- adsorbed NHCHCHN on Al/Ni-terminated NiAl(110): rev-vdW-DF2 nearest surface Al distance from adsorbate N 1.89 Å, nearest surface Ni distance from adsorbate N 2.01 Å, longest N-C bond length in the adsorbate 1.38 Å, C-H bond length of the adsorbed species 1.09 Å, r(C–C) within the adsorbate 1.39 Å, N-H bond length of the adsorbed species 1.02 Å
- (CH3)3CNH2 on the Al-terminated (110) surface of Al3Ta: rev-vdW-DF2 nearest surface Al distance from adsorbate N 2.10 Å, r(C–C) within the adsorbate 1.53 Å, C-N bond length of the adsorbed species 1.51 Å
- SiH3(NiPr2) adsorbed on amorphous Al2O3 (F: 7.2 nm⁻²), coverage 0.90 × 10¹⁴ cm⁻², molecular state: r2SCAN+rVV10 (remark: one small patch, and a learned potential made the glass; the surface is metastable, as it has a lower form; a bond of the surface opens) minimum N-Al distance between adsorbate N and surface Al 2.12 Å, largest Si-N bond length change upon adsorption 0.097 Å, largest C-N bond length change upon adsorption 0.084 Å, largest Si-H bond length change upon adsorption -0.015 Å
- atomic N adsorbed on bare AlN(10-10), coverage 1.08 per nm²: r2SCAN+rVV10 minimum N-Al distance between adsorbate N and surface Al 1.86 Å, minimum N–N bond length, adsorbate to surface 1.47 Å
- N2 on Al-terminated θ-CuAl2(001): rev-vdW-DF2 (remark: the surface itself rearranges) nearest surface Al distance from adsorbate N 1.87 Å, r(N–N) within the adsorbate 1.38 Å